According to DFT-r2SCAN, a Zn atom (bonded to 4 O; to 5 O without the defect; 2.10 Å from the defect) at an O vacancy (charge 0; the missing O was bonded to 2 In and 2 Zn; nearest metals In at 2.0 Å, Zn at 2.0 Å, Zn at 2.1 Å, In at 2.4 Å and Zn at 3.4 Å) in amorphous In-Zn oxide (In:Zn = 1:2) (remark: not checked against measurements; a learned potential made the glass; it may ionize in a larger cell; with the core hole its sign may differ) has an initial-state Zn 1s binding energy relative to the average for zinc in the defect-free film of 0.08 eV and a Zn 1s binding energy shift in the initial-state approximation, relative to the same atom without the defect of 0.79 eV. According to DFT-r2SCAN, a Zn atom (bonded to 4 O; 3.13 Å from the defect) at interstitial H (charge +1; as a hydroxyl; nearest metals Zn at 2.2 Å, Zn at 2.4 Å, Zn at 2.5 Å, Ga at 2.5 Å and In at 2.7 Å) in amorphous In-Ga-Zn-O (In:Ga:Zn = 1:1:2) (remark: not checked against measurements; a learned potential made the glass; without the cell's charged background, about 0.2 eV higher per unit of positive charge; with the core hole its sign may differ) has an initial-state Zn 1s binding energy relative to the average for zinc in the defect-free film of 0.61 eV and a Zn 1s binding energy shift in the initial-state approximation, relative to the same atom without the defect of -0.03 eV. At the DFT-r2SCAN level, a Zn atom (bonded to 4 O; 3.74 Å from the defect) at interstitial H (charge -1; as a hydroxyl; nearest metals Ga at 2.4 Å, Zn at 2.6 Å, In at 2.8 Å, Zn at 3.3 Å and Zn at 3.4 Å) in a-InGaZnO4 at a low density of 4.75 g/cm³ (remark: not checked against measurements; a learned potential made the glass; metals trap two of the electrons, and in HSE06 such forms are almost never as stable as charge +1; includes a lasting rearrangement of the glass; without the cell's charged background, about 0.2 eV higher per unit of positive charge; with the core hole its sign may differ) shows an initial-state Zn 1s binding energy relative to the average for zinc in the defect-free film of -0.13 eV and a Zn 1s binding energy shift in the initial-state approximation, relative to the same atom without the defect of -0.24 eV. According to DFT-r2SCAN, a Zn atom (bonded to 3 O and 1 H; to 4 O without the defect; 1.84 Å from the defect) at an O vacancy holding one H (charge -1; as H on metal; the missing O was bonded to 4 Zn; nearest metals Zn at 1.8 Å, Zn at 1.8 Å, Zn at 2.2 Å, Zn at 2.7 Å and Zn at 3.3 Å) in Ga-Zn-O in the amorphous phase (Ga:Zn at. ratio 1:5) (remark: not checked against measurements; a learned potential made the glass; metals trap two of the electrons, and in HSE06 such forms are almost never as stable as charge +1; without the cell's charged background, about 0.2 eV higher per unit of positive charge; with the core hole its sign may differ) has an initial-state Zn 1s binding energy relative to the average for zinc in the defect-free film of 0.82 eV and a Zn 1s binding energy shift in the initial-state approximation, relative to the same atom without the defect of 0.78 eV. At the DFT-r2SCAN level, a Zn atom (bonded to 5 O; 3.44 Å from the defect) at an O vacancy holding one H (charge -1; as H on metal; the missing O was bonded to 3 In and 1 Zn; nearest metals Zn at 1.8 Å, In at 1.8 Å, In at 2.2 Å, Zn at 2.9 Å and In at 3.2 Å) in In-Zn-O in the amorphous phase (In:Zn at. ratio 2:1) (remark: not checked against measurements; a learned potential made the glass; it may ionize in a larger cell; metals trap two of the electrons, and in HSE06 such forms are almost never as stable as charge +1; without the cell's charged background, about 0.2 eV higher per unit of positive charge; with the core hole its sign may differ) shows an initial-state Zn 1s binding energy relative to the average for zinc in the defect-free film of 0.03 eV and a Zn 1s binding energy shift in the initial-state approximation, relative to the same atom without the defect of 0.25 eV. At the DFT-r2SCAN level, a Zn atom (bonded to 3 O; to 4 O without the defect; 1.98 Å from the defect) at an O vacancy (charge 0; the missing O was bonded to 1 Ga and 3 Zn; nearest metals Zn at 1.5 Å, Ga at 1.7 Å, Zn at 2.0 Å, Zn at 3.1 Å and Zn at 3.2 Å) in Ga-Zn-O in the amorphous phase (Ga:Zn at. ratio 1:2) (remark: not checked against measurements; a learned potential made the glass; with the core hole its sign may differ) shows an initial-state Zn 1s binding energy relative to the average for zinc in the defect-free film of 0.43 eV and a Zn 1s binding energy shift in the initial-state approximation, relative to the same atom without the defect of 0.48 eV. According to DFT-r2SCAN, a Zn atom (bonded to 4 O; 3.88 Å from the defect) at interstitial H (charge -1; as H on metal; nearest metals Zn at 1.7 Å, In at 1.9 Å, Zn at 2.8 Å, Zn at 2.9 Å and Zn at 3.2 Å) in amorphous In-Ga-Zn-O (In:Ga:Zn = 1:3:6) (remark: not checked against measurements; a learned potential made the glass; usually not the lowest form at this charge; without the cell's charged background, about 0.2 eV higher per unit of positive charge; with the core hole its sign may differ) has an initial-state Zn 1s binding energy relative to the average for zinc in the defect-free film of -0.21 eV and a Zn 1s binding energy shift in the initial-state approximation, relative to the same atom without the defect of -0.09 eV. According to DFT-r2SCAN, a Zn atom (bonded to 5 O; to 4 O without the defect; 2.65 Å from the defect) at interstitial H (charge -1; as a hydroxyl; nearest metals Ga at 2.4 Å, Ga at 2.5 Å, Zn at 2.6 Å, Zn at 2.7 Å and In at 2.8 Å) in amorphous In-Ga-Zn oxide (In:Ga:Zn = 1:3:2) (remark: not checked against measurements; a learned potential made the glass; metals trap two of the electrons, and in HSE06 such forms are almost never as stable as charge +1; without the cell's charged background, about 0.2 eV higher per unit of positive charge; with the core hole its sign may differ) has an initial-state Zn 1s binding energy relative to the average for zinc in the defect-free film of -0.90 eV and a Zn 1s binding energy shift in the initial-state approximation, relative to the same atom without the defect of -0.15 eV. At the DFT-r2SCAN level, a Zn atom (bonded to 4 O; 3.10 Å from the defect) at interstitial H (charge -1; as a hydroxyl; nearest metals Zn at 2.4 Å, Zn at 2.4 Å, Zn at 2.6 Å, Zn at 2.8 Å and Zn at 2.9 Å) in In-Zn-O in the amorphous phase (In:Zn at. ratio 1:5) (remark: not checked against measurements; a learned potential made the glass; it may ionize in a larger cell; metals trap two of the electrons, and in HSE06 such forms are almost never as stable as charge +1; includes a lasting rearrangement of the glass; without the cell's charged background, about 0.2 eV higher per unit of positive charge; with the core hole its sign may differ) shows an initial-state Zn 1s binding energy relative to the average for zinc in the defect-free film of -0.16 eV and a Zn 1s binding energy shift in the initial-state approximation, relative to the same atom without the defect of 0.12 eV. At the DFT-r2SCAN level, a Zn atom (bonded to 4 O; 3.46 Å from the defect) at an O vacancy holding two H (charge +2; as one H on metal and a hydroxyl; the missing O was bonded to 1 In and 2 Zn; nearest metals Zn at 1.9 Å, In at 2.2 Å, Zn at 2.4 Å, In at 3.1 Å and Zn at 3.6 Å) in amorphous In-Ga-Zn-O (In:Ga:Zn = 2:1:3) (remark: not checked against measurements; a learned potential made the glass; without the cell's charged background, about 0.2 eV higher per unit of positive charge; with the core hole its sign may differ) shows an initial-state Zn 1s binding energy relative to the average for zinc in the defect-free film of 0.05 eV and a Zn 1s binding energy shift in the initial-state approximation, relative to the same atom without the defect of 0.10 eV. According to DFT-r2SCAN, a Zn atom (bonded to 5 O; 3.65 Å from the defect) at an O vacancy (charge +2; the missing O was bonded to 4 In; nearest metals In at 2.3 Å, In at 2.3 Å, In at 2.6 Å, In at 2.6 Å and In at 3.3 Å) in amorphous In-Ga-Zn oxide (In:Ga:Zn = 4:2:3) (remark: not checked against measurements; a learned potential made the glass; without the cell's charged background, about 0.2 eV higher per unit of positive charge; with the core hole its sign may differ) has an initial-state Zn 1s binding energy relative to the average for zinc in the defect-free film of -0.35 eV and a Zn 1s binding energy shift in the initial-state approximation, relative to the same atom without the defect of 0.03 eV. At the DFT-r2SCAN level, a Zn atom (bonded to 4 O; 3.94 Å from the defect) at an O vacancy (charge +2; the missing O was bonded to 3 In and 1 Zn; nearest metals Zn at 2.1 Å, In at 2.2 Å, In at 2.5 Å, In at 2.7 Å and Zn at 3.4 Å) in In-Zn-O in the amorphous phase (In:Zn at. ratio 1:1) (remark: not checked against measurements; a learned potential made the glass; without the cell's charged background, about 0.2 eV higher per unit of positive charge; with the core hole its sign may differ) shows an initial-state Zn 1s binding energy relative to the average for zinc in the defect-free film of -0.28 eV and a Zn 1s binding energy shift in the initial-state approximation, relative to the same atom without the defect of 0.23 eV. At the DFT-r2SCAN level, a Zn atom (bonded to 4 O; 3.60 Å from the defect) at interstitial H (charge -1; as H on metal; nearest metals Zn at 1.5 Å, Zn at 1.9 Å, Zn at 2.3 Å, In at 2.7 Å and Zn at 3.3 Å) in amorphous In-Ga-Zn-O (In:Ga:Zn = 2:1:2) (remark: not checked against measurements; a learned potential made the glass; usually not the lowest form at this charge; includes a lasting rearrangement of the glass; without the cell's charged background, about 0.2 eV higher per unit of positive charge; with the core hole its sign may differ) shows an initial-state Zn 1s binding energy relative to the average for zinc in the defect-free film of 0.19 eV and a Zn 1s binding energy shift in the initial-state approximation, relative to the same atom without the defect of -0.15 eV. At the DFT-r2SCAN level, a Zn atom (bonded to 4 O; 2.50 Å from the defect) at interstitial H (charge +1; as a hydroxyl; nearest metals Ga at 2.4 Å, Zn at 2.5 Å, Zn at 2.5 Å, Ga at 2.7 Å and Ga at 2.8 Å) in Ga-Zn-O in the amorphous phase (Ga:Zn at. ratio 2:1) (remark: not checked against measurements; a learned potential made the glass; without the cell's charged background, about 0.2 eV higher per unit of positive charge; with the core hole its sign may differ) shows an initial-state Zn 1s binding energy relative to the average for zinc in the defect-free film of 0.28 eV and a Zn 1s binding energy shift in the initial-state approximation, relative to the same atom without the defect of 0.53 eV. At the DFT-r2SCAN level, a Zn atom (bonded to 4 O and 1 H; to 4 O without the defect; 1.70 Å from the defect) at an O vacancy holding one H (charge -1; as H on metal; the missing O was bonded to 4 Zn; nearest metals Zn at 1.5 Å, Zn at 1.7 Å, In at 2.1 Å, Zn at 2.7 Å and Zn at 3.3 Å) in amorphous In-Ga-Zn-O (In:Ga:Zn = 1:1:4) (remark: not checked against measurements; a learned potential made the glass; it may ionize in a larger cell; metals trap two of the electrons, and in HSE06 such forms are almost never as stable as charge +1; without the cell's charged background, about 0.2 eV higher per unit of positive charge; with the core hole its sign may differ) shows an initial-state Zn 1s binding energy relative to the average for zinc in the defect-free film of -0.09 eV and a Zn 1s binding energy shift in the initial-state approximation, relative to the same atom without the defect of -0.01 eV. According to DFT-r2SCAN, a Zn atom (bonded to 4 O; 3.45 Å from the defect) at an O vacancy holding one H (charge +1; as H on metal; the missing O was bonded to 2 In, 1 Ga and 1 Zn; nearest metals Ga at 1.9 Å, Zn at 2.5 Å, In at 2.7 Å, In at 3.1 Å and In at 3.6 Å) in amorphous In-Ga-Zn-O (In:Ga:Zn = 3:2:1) (remark: not checked against measurements; a learned potential made the glass; without the cell's charged background, about 0.2 eV higher per unit of positive charge; with the core hole its sign may differ) has an initial-state Zn 1s binding energy relative to the average for zinc in the defect-free film of 0.13 eV and a Zn 1s binding energy shift in the initial-state approximation, relative to the same atom without the defect of 0.03 eV.